First-principles data

crystal	space group	system	theory	remark	result
VRh2Pt	Ama2	(100) surface, 6.5 Å film	MS1	doubtful: it includes the strain energy of another functional's geometry	surface formation energy 2.4 J/m^2
AsP	-	germanium dopant on an arsenic site in a sheet, doped with 25% germanium	LDA	doubtful	total spin magnetic moment of the cell 0.440 μB; maximum site-projected spin moment 0.060 μB
IrGe (100) surface	Pnma	t_film = 11.1 Å	HSE06	doubtful: it includes the strain energy of another functional's geometry	surface formation energy 2.3 J/m^2
Al₇Ag	R3̄m	neutral hydrogen interstitial, 32-atom simulation cell, Ag-rich chemical potentials	SevenNet-0 (machine-learned potential)	-	defect formation enthalpy ΔH_f 0.8 eV
Pd8ZnIn2	C2/m	(110) surface, 3.9 Å film	r2SCAN+SOC	-	WF 4.6 eV
NiTaSrAs₂	F222	-	r2SCAN	-	electronic density of states near the Fermi level (within about 0.4 eV) 0.643 states/eV per atom; G_VRH 27.38 GPa; Hill-averaged Young's modulus 73.63 GPa; Voigt-Reuss-Hill Poisson ratio ν_VRH 0.345; longitudinal sound speed in the polycrystalline material 3.884 km/s; polycrystalline transverse sound velocity 1.891 km/s
CoRh (110) surface	I4₁/amd	t_film = 9.0 Å	PBEsol	-	magnetic moment per atom 1.1 μB per atom
PdMn₇N₂	P4/mmm	sulfur dopant on a nitrogen site, 1 out of 8	r2SCAN	-	electronic density of states near the Fermi level (within about 0.4 eV) 0.521 states/eV per atom; spin polarization near E_F -51.54 %; maximum site-projected spin moment 4.069 μB
fluorite NpO₂ (110) surface	-	t_film = 7.5 Å	PBEsol+U	-	magnetic moment per atom 1.0 μB per atom
AsSe₂	C2/m	two-dimensional (2D) nanosheet, 3-layer	optB88-vdW	-	CBM depth below vacuum 4.3 eV
ScBiSe3	P21/m	(010) surface, 7.9 Å film	WC	-	CBM depth below vacuum 4.2 eV
Cd₅PbS₆	Pm	-	PBEsol	-	computed maximum gap around the Fermi energy 1.265 eV; computed energy gap between occupied and unoccupied states 1.265 eV